DFT results

Sn3(SO4)2(SeO4)4 (space group P-3, no. 147) was studied in r2SCAN+rVV10, where its shear modulus of elasticity equals 28 GPa and its E equals 68 GPa.
Within DFT-r2SCAN, the zirconium antimonide ZrSb2 (space group I4/mcm, no. 140) is found to have a theoretical density of 7.57 g/cm^3, an energy above the convex hull of competing phases of 32 meV/atom, a cohesion energy of 4.18 eV/atom and a Fermi-level density of states of 0.13 per eV per atom.
Within DFT-r2SCAN, the (103) surface of SmFe2Si2 (space group I4/mmm) is found to have an E_vac − EF of 3.80 eV.
Within DFT-r2SCAN, quadruple perovskite NaCu3Ru4O12 is found to have an enthalpy of formation of -1.13 eV/atom.